Calculated properties

| compound | space group | system | theory | calculated widest gap in the density of states around E_F [eV] | calculated E_LUMO − E_HOMO [eV] | expt. |
|---|---|---|---|---|---|---|
| GaAlAg2Te4 | I-4, No. 82 | neutral native Al interstitial (Al_i), supercell of 32 atoms | WC | 0.820 | 0.000 | - |
| β-cristobalite SiO2 | I-42d, No. 122 | - | HSE06@PBE | 7.537 | 7.537 | SiO2 (phase not stated): band gap 9.0 eV (300 K) |